Computed values

compound & space group & case & theory & remark & result \\
\hline
trigonal CaCu₆Sb₄ & P3, no. 143 & Vac_Cu[0] center (7-fold site), 33-atom supercell & HSE06 & - & density of states within about 0.4 eV of the Fermi level 0.299 states/eV per atom \\
cubic TiN & Pm-3m, no. 221 & - & vdW-DF-C09 & - & density of states within about 0.4 eV of the Fermi level 0.819 states/eV per atom \\
monoclinic Bi₄STeSe₄ & Cm, no. 8 & - & PBEsol+D3(BJ) & - & hole mass (harmonic mean over directions) 0.373 m_e \\
Zr4InC2Se & P-6m2 & neutral In vacancy, 32-atom cell & HSE06 & - & density of states within about 0.4 eV of the Fermi level 0.259 states/eV per atom \\
tetragonal TiZn & P4/mmm, no. 123 & (101) surface plane, 18.0 Å thick film & r²SCAN & - & surface energy 1.95 J/m² \\
monoclinic VSiO₃ & C2/c, no. 15 & (001) surface plane, 9.9 Å thick film & PBEsol & not the ground state & net moment 0.50 μB per atom \\
In4NPAs2 & P-42m & neutral In vacancy, 32-atom cell, from the pure elements & r2SCAN+D3(BJ)-ATM & - & defect formation energy 3.55 eV \\
CsRbBi2S4 & C2 & (100) surface, 7.8 Å film & r²SCAN & - & mean distance to the nearest neighbour 2.753 Å; distance between the film's outermost nuclei 5.589 Å; shortest distance between two atoms 2.532 Å \\
PtAg5 & C2/m & - & PBEsol & - & volume 16.2 Å³ per atom \\
BaPdGa & - & (110)-cut slab, approximately 10 Å thick, indexed in the ordered unit cell, with La on the outermost Ba sites & HSE06 & - & work function 2.65 eV \\
monoclinic CaPb₂SnS₄ & P2/m, no. 10 & - & PBEsol & - & energy of formation -0.93 eV per atom \\
tetragonal Y₂SiS & I4₁/amd, no. 141 & (110) surface plane, 9.9 Å thick film & MS-PBEl & - & work function 3.54 eV \\
cubic TaNbW₂ & Fm-3m, no. 225 & (110) surface plane, 6.8 Å thick film & HISS & doubtful: it includes the strain energy of another functional's geometry & surface energy 3.43 J/m² \\
monoclinic Ca₂Ge₃O₈ & C2/m, no. 12 & - & r2SCAN+D3(BJ)-ATM & - & mean electron mass 0.39 electron masses \\
cubic Rh₃Ga & Pm-3m, no. 221 & (111) surface plane, 13.1 Å thick film & PBEsol & - & calculated band gap 0.00 eV \\
Cd3Y4Ag & P4/mmm & - & SG4 & - & density of states within about 0.4 eV of the Fermi level 0.925 states/eV per atom \\
orthorhombic YScIr & Pnma, no. 62 & (001) surface plane, 17.1 Å thick film & HSE06 & - & density of states within about 0.2 eV of the Fermi level 0.645 states/eV per atom \\
Ca2Pb2Te3S & I4/mmm & - & PBEsol & - & energy of formation -1.05 eV per atom \\
Na2Li2NpO5 & Cm & (010) surface, 4.5 Å film & PBEsol & - & largest spin moment on one atom 0.904 μB \\
In6GaP4As3 & Cm & - & HSE06 & - & calculated widest gap near the Fermi level 0.807 eV; calculated gap between filled and empty levels 0.807 eV \\
LaBi2Sb2 & Cmcm & (100) surface, 9.0 Å film & HISS & - & density of states within about 0.2 eV of the Fermi level 0.415 states/eV per atom \\
Ta₂NbRu₂Cu & - & (110)-cut slab, film thickness ~8 Å & LDA & - & work function 4.38 eV \\
trigonal KBaVF₆ & P3m1, no. 156 & Cuᵢ[0] center, 27-atom supercell, referenced to the pure elements & PBEsol & - & defect formation energy 3.47 eV \\
rhombohedral HfTi₄C₅ & R-3m, no. 166 & - & PBEsol & - & density of states within about 0.4 eV of the Fermi level 0.163 states/eV per atom \\
tetragonal UBiTe & P4/nmm, no. 129 & - & LDA & doubtful: it includes the strain energy of another functional's geometry & energy of formation -0.25 eV per atom \\
trigonal AuInBi & P3m1, no. 156 & (11-20) surface plane, 7.0 Å thick film & WC & doubtful & density of states within about 0.2 eV of the Fermi level 0.443 states/eV per atom \\
Hf3Ta2Ge3 & P63/mcm & neutral Ta vacancy, 32-atom cell & PBEsol & - & density of states within about 0.4 eV of the Fermi level 0.522 states/eV per atom \\
monoclinic KYSiSe₃S & P2₁, no. 4 & - & PBEsol & - & mean electron mass 1.01 electron masses \\
K3ScCl6 & R-3 & neutral Sc-on-K antisite (site 1 of 2), 30-atom cell & WC & - & net spin moment of the cell 2 μB; largest spin moment on one atom 0.586 μB \\
cubic V₆SnGe & Pm-3, no. 200 & - & PBEsol & - & density of states within about 0.4 eV of the Fermi level 1.301 states/eV per atom \\
SrRhCoSi2 & I-4m2 & Ge substituting for Si, 1 in 10 & r²SCAN & - & substitution energy 0.28 eV \\
rock-salt PbTe & - & Vac_Pb[0] center, 32-atom supercell & PBEsol & doubtful & net spin moment of the cell 0.484 μB; largest spin moment on one atom 0.037 μB \\